Simulation summary

monoclinic PbSi9 (C2)
functional: DFT (PBEsol)
ΔE_f: 0.28 eV atom⁻¹

monoclinic Hf2MoS5Se3W (Pm)
functional: rev-vdW-DF2
remark: doubtful: it includes the strain energy of another functional's geometry
ΔE_f: -1.07 eV atom⁻¹

orthorhombic CN3Zr4 (Cmmm)
functional: DFT (PBEsol)
ΔE_f: -1.74 eV atom⁻¹

tetragonal HfN3V2 (I4/mmm)
functional: DFT (PBEsol)
ΔE_f: -1.41 eV atom⁻¹

xenotime YPO4 (I41/amd)
functional: DFT (r2SCAN)
remark: doubtful: it includes the strain energy of another functional's geometry
ΔE_f: -3.36 eV atom⁻¹

monoclinic CaCH2Se3Cl (C2/m)
functional: DFT (PBEsol)
ΔE_f: -0.46 eV atom⁻¹

cubic NiSiTa (F-43m)
functional: DFT (PBE)
ΔE_f: -0.33 eV atom⁻¹

tetragonal CeCoFeP2 (I-4m2)
functional: DFT-LDA
ΔE_f: -1.12 eV atom⁻¹

anti-CdCl2-type Cs2O (R-3m)
functional: r²SCAN+rVV10
remark: doubtful: it includes the strain energy of another functional's geometry
ΔE_f: -1.21 eV atom⁻¹
experiment: formation enthalpy = -82.7 kcal/mol (298 K)

Ba2GdInTe5 (Cmc21)
functional: PBE+U
ΔE_f: -1.55 eV atom⁻¹

trigonal ordered Si1.5Ge0.5C (P3m1)
functional: DFT (PBE)
ΔE_f: 0.20 eV atom⁻¹

TaWRh3Co3 (P-4m2)
functional: SevenNet-0 (machine-learned potential)
ΔE_f: -0.26 eV atom⁻¹

hexagonal CdIn2O6Si (P-6m2)
functional: SevenNet-l3i5 (machine-learned potential)
ΔE_f: -1.50 eV atom⁻¹

trigonal Ag2AuSn (P3m1)
functional: DFT (PBE)
ΔE_f: 0.06 eV atom⁻¹

cubic ordered Ge0.5Sn0.5O2 (F-43m)
functional: DFT (PBE)
ΔE_f: -1.32 eV atom⁻¹

rhombohedral N2NbRu2 (R3m)
functional: DFT-LDA
remark: doubtful: it includes the strain energy of another functional's geometry
ΔE_f: -0.03 eV atom⁻¹